[HSE06 ΔSCF on r2SCAN+rVV10 geometries] bare a-InGaZnO4 surface, surface O atom (bonded to Ga and In, and to In of the adsorbate; 0.8 Å below the adsorbate-free surface's top heavy atom; one of 2 alike) beside reacted InEt3 (split into C4H10In (on O) and C2H5 (on In)), adsorption density 0.86 nm⁻² (remark: its lab check passed, but had no case like this; one small patch, and a learned potential made the glass; other products may be lower): O 1s core-level binding energy (CLBE, from the surface's pre-adsorption vacuum level, aligned to one measured peak) = 536.01 eV, O 1s relative binding energy (substrate line set to zero) = -0.04 eV